Simulation summary

Within HSE06 hybrid DFT, AgMgCl3(11-20) (R-3) (t_film = 13.0 Å) is found to have a surface energy γ of 0.2 J/m^2.

Within HISS, the (100) surface of RhPd5 (Cmmm) (7.7 Å film) (remark: doubtful: it includes the strain energy of another functional's geometry) is found to have a surface energy γ of 1.6 J/m^2.

The (110) surface of W5RuPt4 (P4/mmm) (7.7 Å film) was studied in DFT (PBEsol), where its surface energy γ equals 3.1 J/m^2.

RhCs2F4Cl2(100) (I4/mmm) (t_film = 6.9 Å) was studied in DFT (PBEsol), where its surface energy γ equals 0.1 J/m^2.